First-principles data

Q: What does PBEsol on rescaled r2SCAN geometries give for (111) cleavage through a layer of substitutional Sn on Si sites in CoSi2 [Fm-3m] (fluorite-type structure, 2.05 Sn per nm² or 1 per 4 primitive cells of the plane, neutral cell, cut between atomic planes 1.53 Å apart, with Si outermost on both sides) (remark: not checked against measurements)?
A: The relaxed ΔW_sep per Sn atom (bulk-to-surface E_seg, negative if embrittling) is -1.72 eV, the relaxed (W_sep − W_sep,pure)/W_sep,pure is -16.5 % and the energy per unit cross-sectional area to cleave into two relaxed surfaces is 2.86 J m⁻².